Simulation summary

| Formula | Symmetry | Case | Method | Remark | Result |
|---|---|---|---|---|---|
| dissociative electron attachment to gas-phase SiFCl2 yielding SiFCl⁻ + Cl | - | - | PBE0-D3(BJ)//ωB97X-D3(BJ) | not checked against measurements | 0 K thermochemical threshold energy 2.01 eV |
| ring-C6 adsorbed on Al-terminated γ-TiAl(110) | - | ring-C6: a ring of bare carbon atoms | rev-vdW-DF2 | the surface itself rearranges | adsorbate net charge from Bader charge analysis -4.52 e; adsorption-induced work function change at a coverage of one adsorbate per 1.37 nm² 0.06 eV; highest adsorbate normal-mode frequency (harmonic approximation) 1199 cm⁻¹ |
| Sc-doped m-Hf0.5Zr0.5O2 (P21/c), 6.25 cat% Sc, with 1.56% compensating O vacancies | - | epitaxially strained to the (111) plane of the polar phase at +3% biaxial strain, in its own lowest-energy orientation, single Hf15Zr15Sc2O63 SQS | r2SCAN+rVV10 | - | average Z*_Born(Sc) 3.90 e; average Z*_Born(Hf) 5.16 e; average Z*_Born(Zr) 5.25 e; average Z*_Born(O) -2.60 e |
| fcc Cu Σ27(115)[1-10] symmetric tilt grain boundary with a solute C atom | - | one solute per 1.00 nm² of boundary area | RPBE | only its sign in r2SCAN was checked against measurements; the fracture surfaces are metastable | Rice-Wang embrittlement energy per solute atom, signed negative for embrittlers and positive for cohesion enhancers, solute at its lowest-energy site on either fracture surface -0.47 eV |
| Pca2₁ Hf0.5Zr0.5O2 with Al on 12.5% and Ta on 12.5% of the cation sites | - | relaxed lattice parameters and positions (zero stress), one Hf12Zr12Al4Ta4O64 SQS, no configurational averaging | r2SCAN+rVV10 | - | density 8.032 g/cm3; effective frequency of the polar phonons 295 cm⁻¹ |
| gas-phase reaction CH3C(CH3)2CH3 → CH3C(CH2)(CH3)CH3 + H | - | - | a collision-limit estimate on ωB97M-V//PBE0-D3(BJ) with Lindemann falloff | not checked against measurements | log10 of the upper-bound rate coefficient in s⁻¹ (300 °C, 100 Pa N2 buffer gas) -20.6 |
| bcc Mo(211) roughened by 0.75 monolayer of its own atoms on random lattice sites | - | averaged over 2 configurations, surface cell area 146 Å² | r2SCAN + Boltzmann transport | this method missed its lab check | diffuse scattering fraction 1 - p (0 for specular scattering) 0.745; surface-scattering contribution to the resistivity–thickness product per surface, thick-film limit, averaged over current directions 8.54 μΩ cm nm; resistivity size-effect coefficient per surface, Δρ × t, thick-film limit, transport along [1-1-1] 7.55 μΩ cm nm; resistivity size-effect coefficient per surface, Δρ × t, thick-film limit, transport along [01-1] 9.53 μΩ cm nm |
| the gas-phase reaction SeH(NiPr2) → SeH + NiPr2 | - | - | ωB97M(2)//PBE0-D3(BJ) | not checked against measurements | bond strength as the dissociation enthalpy at T = 298 K 199.0 kJ mol⁻¹ |
| Pca2₁ HfO2 with Y on 12.5% and Ta on 12.5% of the cation sites | - | relaxed lattice parameters and positions (zero stress), one Hf24Y4Ta4O64 SQS, no configurational averaging | r2SCAN+rVV10 | - | density 9.891 g/cm3; effective frequency of the polar phonons 300 cm⁻¹ |
| the gas-phase ligand exchange Hf(CH3O)4 + Al(CH3)3 → Hf(CH3O)3(CH3) + Al(CH3O)(CH3)2 | - | - | collision-limit rate theory on PBE0-D3(BJ)//ωB97X-D3(BJ) | not checked against measurements; no saddle was found, and the real rate may be far lower; one step's saddle wasn't found in DFT; the pair may be trapped as a complex | log10 rate constant (upper bound, cm3 molecule-1 s-1, 100 °C, high-P limit) -12.2; log10 rate constant (upper bound, cm3 molecule-1 s-1, 200 °C, high-P limit) -11.3; log10 rate constant (upper bound, cm3 molecule-1 s-1, 300 °C, high-P limit) -10.7; log10 rate constant (upper bound, cm3 molecule-1 s-1, 400 °C, high-P limit) -10.3 |
| diamond cubic silicon | Fd-3m, no. 227 | interstitial Au, charge state +1, free-carrier scattering neglected, defect concentration 1 × 10²⁰ cm⁻³ | HSE06 (partly with r2SCAN force constants) + T-matrix and Boltzmann transport | the same calculation in r2SCAN missed its lab check on dopants that give free carriers; from a small supercell, whose images affect the defect strongly; rough, as an atom is too loosely held to be harmonic | κL (300 K, boundary MFP 20 nm) 12.4 W/(m·K); κL (300 K, boundary MFP 100 nm) 22.1 W/(m·K); κL (300 K, boundary MFP 1000 nm) 30.6 W/(m·K) |
| HfZrO4 | Pc | Cu on Hf's site, polar orthorhombic phase, Hf and Zr in alternate (001) planes, charge -2, spin 1/2, about C1 symmetry | r2SCAN on HSE06 geometries | - | integrated spin density summed over all Cu sites 0.69 electrons; integrated spin density summed over all Hf sites 0.01 electrons; integrated spin density summed over all O sites 0.30 electrons; integrated spin density summed over all Zr sites 0.00 electrons |
| clean C54-TiSi2(001) | - | surface Ti atom (bonded to 7 Si, and to Cl and 2 Si of the adsorbate; 0.1 Å above the adsorbate-free surface's top heavy atom) beside reacted Si2Cl6 (split into Cl2Si2 (on Si and Ti), 3 × Cl (on Ti) and Cl (on Si and Ti)), adsorbed at a surface density of 0.64 × 10¹⁴ per cm² | PBEsol ΔSCF on r2SCAN+rVV10 geometries | its lab check passed, but had no case like this; the thin slab distorts; the surface is metastable, as it has a lower form; other products may be lower | Ti 2p3/2 relative binding energy (substrate line set to zero) 0.61 eV |
| amorphous In-Ga oxide (In:Ga = 1:2) | - | In atom (bonded to 5 O; 2.51 Å from the defect) at interstitial H (charge +1; as a hydroxyl; nearest metals Ga at 2.3 Å, In at 2.5 Å, In at 2.5 Å, Ga at 2.7 Å and Ga at 2.9 Å) | LAK on r2SCAN geometries | such values missed their lab check, which had only other elements; a learned potential made the glass | quadrupole coupling constant C_Q of ¹¹⁵In -276 MHz |
| Y-doped rutile TiO2 with 2 Y replacing Ti and 1 O vacancy per 8 formula units | - | lowest-energy configuration found, (101) film coherently strained to IrO2, space group P1, ideal rutile axes | PBEsol on r2SCAN+rVV10 geometries | not checked against measurements; the rutile cell is partly reconstructed | mean Z*aa(Ti) 5.24 e; mean Born effective charge Z*bb of Ti 5.17 e; avg. Ti Born effective charge (BEC, cc component) 5.86 e; mean Z*aa(Y) 4.06 e; mean Born effective charge Z*bb of Y 4.09 e; avg. Y Born effective charge (BEC, cc component) 4.12 e |
| gaseous hafnium tetrafluoride (HfF4) | - | Hf atom (bonded to 4 F), isolated gas-phase molecule | HSE06 ΔSCF on r2SCAN+rVV10 geometries | its lab check passed, but lacked some of these elements; its calibration, in a metal, may not carry over; less sure for a transition metal in a compound | vacuum-referenced Hf 4f7/2 core-level binding energy calibrated against one experimental peak 25.28 eV |
| Ru(acac)3-based thermal ALD of ruthenium on ruthenium (0001) with HCOOH as the reactant gas | - | doses: 10 Pa for 2 s then 100 Pa for 10 s, with 5 s purges, acac: acetylacetonate | a mean-field microkinetic model on rev-vdW-DF2 (worse than guessing on published processes) | this model missed its lab check; the model has no sink for the precursor's carbon, so any that stays limits growth; rests on which adsorbates are assumed to crowd each other; the precursor may go on decomposing, so the real window may end far lower; the film may be impure | lower bound of the atomic layer deposition temperature window, scanned over 50–400 °C 375 °C |
| hexafluoroacetylacetone (enol) adsorbed on chlorinated monoclinic HfO2(-111), with 2.3 terminal Cl and 6.9 bridging Cl per nm² | - | undissociated, 0.76 molecules/nm² | HSE06-D3//r2SCAN+rVV10 | not checked against measurements | adsorption energy (negative if bound) -0.55 eV |
| orthorhombic lutetium monosilicide | Cmcm, no. 63 | at stoichiometry | PBEsol + transition-state theory with r2SCAN vibrations | the same calculation in r2SCAN missed its lab check on diffusion in compounds; a lower path may exist | diffusion activation energy Q of Si in the c direction at 300 °C (net atomic transport, not tracer) 3.03 eV; base-10 logarithm of the net-transport diffusion coefficient of silicon along [001], as distinct from its tracer value, in cm²/s at 100 °C -41.9; base-10 logarithm of the net-transport diffusion coefficient of silicon along [001], as distinct from its tracer value, in cm²/s at 300 °C -27.6; base-10 logarithm of the net-transport diffusion coefficient of silicon along [001], as distinct from its tracer value, in cm²/s at 400 °C -23.7 |
| gas-phase RhFCl2 fragmenting into RhFCl and atomic chlorine | - | - | r2SCAN-D4//ωB97X-D3(BJ) | not checked against measurements | bond dissociation energy D_0 2.59 eV |
| decomposition of chemisorbed or physisorbed CH2CHCHCCCH2 to surface-bound CH2CCCHCHCH and H on Al/Ir-terminated IrAl(110) | - | - | rev-vdW-DF2 | this method missed its lab check | ETS − EIS, with the adsorbed reactant as initial state 0.75 eV; transition-state energy referenced to the vapor-phase reactant -2.70 eV |
| wurtzite Al0.67Sc0.33N in which Be replaces 12.5% of the cations and 4.17% of the N sites are left vacant for charge compensation | - | relaxed lattice parameters and positions (zero stress), one Al26Sc16Be6N46 SQS, no configurational averaging | HSE06 | this method missed its lab check | computed energy band gap (counting any defect levels) 2.57 eV |
| orthorhombic TaPt3 | Pmmn, no. 59 | r2SCAN cell and atomic positions, with b > c > a | HSE06 + Boltzmann transport with a constant relaxation time | the same calculation in r2SCAN missed its lab check on Hall coefficients for a constant mean free path; so anisotropic that a polycrystal's value can lie far from the mean | weak-field ordinary Hall coefficient at 295 K with the magnetic field along the a axis 7.56 ×10⁻¹⁰ m³/C; ordinary RH (B ∥ b, B → 0, 295 K) 1.66 ×10⁻¹⁰ m³/C; ordinary part of the weak-field Hall coefficient at 295 K for H//c (RH < 0 if electron-like) 2.31 ×10⁻¹⁰ m³/C; orientationally averaged weak-field ordinary Hall coefficient at 295 K 3.84 ×10⁻¹⁰ m³/C |
| isolated neutral Ti–Ru diatomic system | - | lowest electronic state found, classical scattering, repulsive part of the potential, vs. center-of-mass energy | scalar-relativistic CCSD(T) | not checked against measurements; less sure, as one determinant describes the pair poorly | MTCS at 100 eV 3.55 Å²; MTCS at 300 eV 2.34 Å²; MTCS at 1000 eV 1.34 Å²; MTCS at 3000 eV 0.685 Å² |